First-principles data

Calculations on rock-salt VC [Fm-3m, #225] ([110]–[001] shear strain: +3.38%) with PBEsol yield a mean NN distance of 2.058 Å, a shortest bond length from V to its first coordination sphere of 2.058 Å and a distance from vanadium to the furthest atom in its first coordination sphere of 2.058 Å.

Calculations on tetragonal BaCdIn3 [I4mm, #107] with r2SCAN yield a volume per atom of 29.5 A^3/atom.

Calculations on orthorhombic RhGaS [Pmn21, #31] (+2% uniaxial deformation along [010]) with rMS-RPBEl yield a strain energy of 3.296 meV/atom and a uniaxial stress (+ tensile, − compressive) of 3.249 GPa.

With PBEsol, we obtain for tetragonal MgSc2ZrO [P4/mmm, #123] a volume per atom of 17.5 A^3/atom.

Calculations on hexagonal SrLiBi [P-6m2, #187] with AM05 yield an E_f of -0.73 eV atom⁻¹.

With r2SCAN, we obtain for TiMnGa2 [P4/mmm] a density of states within about 0.4 eV of the Fermi energy of 0.583 states/eV per atom, a near-E_F spin polarization of -20.64 % and a maximum local spin moment of 3.548 μ_B.

Calculations on CdBeZn2S4 [R3m] with r2SCAN yield a directionally averaged hole effective mass (harmonic mean) of 0.576 m_e.

Calculations on cubic LiTiPtTl [F-43m, #216] with MS2 yield a calculated min. direct gap of 1.418 eV.

With HSE06, we obtain for trigonal Ba3As2 [P-3m1, #164] a calculated min. direct gap of 0.883 eV.

Calculations on rhombohedral ordered SnSe0.25Te0.75 [R-3m, #166] (with the lattice vectors of Pb4SeTe3) with TASK yield a calculated min. direct gap of 0.690 eV.

With r²SCAN+D4, we obtain for orthorhombic SrCd2O3 [Immm, #71] an effective mass of electrons of 0.24 m_e.

Calculations on monoclinic Sc3HfTa2P6 [C2/m, #12] with r2SCAN yield a ⟨d⟩ from the Ta site to its 6 NNs of 2.557 Å.